Calculated properties

HSE06 hybrid DFT run on wurtzite CdO (P63mc) finished: lattice constant a = 3.634 Å, lattice constant c = 5.704 Å, density = 6.537 g/cm³, mean distance to the nearest neighbour = 2.193 Å, shortest distance between two atoms = 2.193 Å; vs measured: CdO (cubic, Fm-3m): density 8150 kg/m³, or 8.15 g/cm³ (298 K)
r2SCAN meta-GGA run on In3Ga5P7As (Pmm2) finished: lattice constant a = 3.981 Å, lattice constant b = 3.986 Å, lattice constant c = 22.71 Å
r2SCAN meta-GGA run on Ti2SnN (R3m) finished: lattice constant a = 3.093 Å, lattice constant c = 20.69 Å, density = 6.642 g/cm³, mean distance to the nearest neighbour = 2.310 Å, shortest distance between two atoms = 2.103 Å
r2SCAN meta-GGA run on AsCu3S4 (P-43m, No. 215) finished: lattice constant a = 5.258 Å, density = 4.499 g/cm³, mean distance to the nearest neighbour = 2.274 Å, mean distance from As to its 4 nearest neighbours = 2.295 Å; vs measured: AsCu3S4 (orthorhombic, Pmn21): density 4.37 g/cm³ (experimental)
r2SCAN meta-GGA run on ordered AlP0.5Sb0.5 (Cm, No. 8) finished: lattice constant a = 13.64 Å, lattice constant b = 4.115 Å, lattice constant c = 11.63 Å
r2SCAN meta-GGA run on L10 NiFe (P4/mmm), Bi substituting for Fe, 1 in 16 finished: lattice constant a = 2.548 Å, lattice constant c = 3.564 Å, mean distance from the doped site to its 12 nearest neighbours = 2.646 Å, change in volume per atom = 3.630 %
r²SCAN+rVV10 run on F12NiV2 (P-1, No. 2) finished: lattice constant a = 4.788 Å, lattice constant b = 5.154 Å, lattice constant c = 8.427 Å, density = 3.657 g/cm³, mean distance to the nearest neighbour = 1.792 Å, mean spacing of the layers = 8.037 Å
r2SCAN meta-GGA run on MnRh2Sc (Fm-3m, No. 225), Co-for-Rh substitution, 1-in-16 replacement finished: lattice constant a = 6.232 Å, mean distance from the doped site to its 8 nearest neighbours = 2.665 Å, change in volume per atom = -0.606 %
r2SCAN meta-GGA run on Al6As5Sb (Pmm2, No. 25) finished: lattice constant a = 4.074 Å, lattice constant b = 12.24 Å, lattice constant c = 5.749 Å
DFT (PBEsol) run on ClHNiO (Cm, No. 8), Sb-for-Ni substitution, 1-in-9 replacement finished: lattice constant a = 5.747 Å, lattice constant b = 3.310 Å, lattice constant c = 5.789 Å, mean distance from the doped site to its 3 nearest neighbours = 2.292 Å, change in volume per atom = 3.998 %
r2SCAN meta-GGA run on Cu3Ga4IrSr2 (P-4m2, No. 115) finished: lattice constant a = 4.195 Å, lattice constant c = 10.64 Å
r2SCAN meta-GGA run on La3NbO7 (C222_1, No. 20), W-for-Nb substitution, 1-in-4 replacement finished: lattice constant a = 7.742 Å, lattice constant b = 11.04 Å, lattice constant c = 7.827 Å, mean distance from the doped site to its 6 nearest neighbours = 1.986 Å, change in volume per atom = -0.474 %